Simulation summary

DFT-HSE06 gives Tc on Al's site in wurtzite AlN (P63mc) (net spin 1 μB at charge +1 and 0 μB at charge 0) an ε(+1/0) − E_v of 2.84 eV and an E_c − ε(+1/0) of 2.75 eV.